Calculated properties

With r²SCAN, we obtain for Zr₂PSeS in P2/m (remark: doubtful: it includes the strain energy of another functional's geometry) a formation energy from the elements of -1.6 eV atom⁻¹. With vdW-DF-cx, we obtain for TaMoAu in Cmmm a formation energy from the elements of -0.1 eV atom⁻¹. With optPBE-vdW, we obtain for ordered Mo₁.₅W₀.₅IrNi in Fmm2 a formation energy from the elements of -0.1 eV atom⁻¹. With LDA, we obtain for NaGaSn in P6₃/mmc a formation energy from the elements of -0.1 eV atom⁻¹. Calculations on ordered TiSSe₀.₅Te₀.₅ in P3m1 with HSE06 (remark: doubtful: it includes the strain energy of another functional's geometry) yield a formation energy from the elements of -1.2 eV atom⁻¹. Calculations on Rh₂ZnGe in P4/mmm with AM05 yield a formation energy from the elements of -0.5 eV atom⁻¹. With SCAN+rVV10, we obtain for GaAl₃AsBi₃ in P3m1 a formation energy from the elements of 0.0 eV atom⁻¹. Calculations on K3HF2 in P-3m1 with RPA@r²SCAN yield a formation energy from the elements of -2.0 eV atom⁻¹. With RPA@r²SCAN, we obtain for PbMgS₂ in R3̄m a formation energy from the elements of -1.2 eV atom⁻¹. With SOGGA, we obtain for LaO in I-43m a formation energy from the elements of -2.8 eV atom⁻¹. Calculations on SrInCuS₃ in Cmcm with PET-OMAD-S (machine-learned potential) yield a formation energy from the elements of -1.0 eV atom⁻¹. Calculations on ordered CuIn₀.₅Ga₀.₅S₂ in I4̄ with PET-OMAD-S+D3(BJ) (machine-learned potential) yield a formation energy from the elements of -0.6 eV atom⁻¹. With GAM, we obtain for Au₂CdGeTe₄ in I4̄ a formation energy from the elements of -0.1 eV atom⁻¹. With PBEsol, we obtain for BaMg₂S₃ in P3̄m1 a formation energy from the elements of -1.6 eV atom⁻¹. Calculations on Lu₄Pd₃PtP₄ in Fmm2 with r²SCAN yield a formation energy from the elements of -1.3 eV atom⁻¹. Calculations on ZnHfS₂O in Cc with MACE-MPA-0 (machine-learned potential) yield a formation energy from the elements of -1.7 eV atom⁻¹. Calculations on ScRuNiAl in F4̄3m with RPA@r²SCAN (remark: doubtful: it includes the strain energy of another functional's geometry) yield a formation energy from the elements of -0.6 eV atom⁻¹. With PBEsol, we obtain for Cr5S4 in I4/m (remark: not the ground state) a formation energy from the elements of -0.6 eV atom⁻¹. With r²SCAN, we obtain for Ti₄GaSi in I422 a formation energy from the elements of -0.5 eV atom⁻¹. Calculations on RbNaCdSe2 in I-4m2 with PBEsol yield a formation energy from the elements of -0.9 eV atom⁻¹. Calculations on TaAlSn in Imma with HSE06 yield a formation energy from the elements of 0.0 eV atom⁻¹. With MACE-MPA-0 (machine-learned potential), we obtain for La₂Au₄Zn₂GaSn in C222 a formation energy from the elements of -0.6 eV atom⁻¹. With r²SCAN, we obtain for BaAgSn in P6̄m2 a formation energy from the elements of -0.5 eV atom⁻¹. Calculations on Y₂PtGa₃ in Cm with HSE06 (remark: doubtful: it includes the strain energy of another functional's geometry) yield a formation energy from the elements of -1.0 eV atom⁻¹. Calculations on ScRhZn₃Cd in R3m with RPA@r²SCAN yield a formation energy from the elements of -0.4 eV atom⁻¹. With optPBE-vdW, we obtain for Ga3Al3P2Bi4 in P3m1 a formation energy from the elements of -0.1 eV atom⁻¹. Calculations on YTi₂Ga₄ in I4/mmm with AM05 yield a formation energy from the elements of -0.6 eV atom⁻¹. Calculations on Zn₃AgCu₂ in P4/mmm with LDA (remark: doubtful: it includes the strain energy of another functional's geometry) yield a formation energy from the elements of -0.1 eV atom⁻¹. Calculations on Mg₄NiGa in I422 with PET-OMat-S (machine-learned potential) yield a formation energy from the elements of -0.2 eV atom⁻¹. Calculations on Mg₄P₆As₁₂S in I4̄3m with HSE06 yield a formation energy from the elements of 0.0 eV atom⁻¹. With AM05, we obtain for CaSb₂ in P2₁/m (remark: doubtful: it includes the strain energy of another functional's geometry) a formation energy from the elements of -0.6 eV atom⁻¹. With rVV10, we obtain for BiAsTa₂O₈ in P1̄ (remark: doubtful: it includes the strain energy of another functional's geometry) a formation energy from the elements of -2.4 eV atom⁻¹.